Computed values

PBE predicts that Sr2MgSb2 in Cmc2_1 has a magnetization M of 0.00 Bohr magnetons per atom. r2SCANh predicts that Ba2H3Cl in P-3m1 has a magnetization M of 0.00 Bohr magnetons per atom. r2SCAN+U gives CrF2 in C2/m a magnetization M of 0.00 Bohr magnetons per atom. PBE predicts that Yb3As2 in R-3 has a magnetization M of 0.00 Bohr magnetons per atom.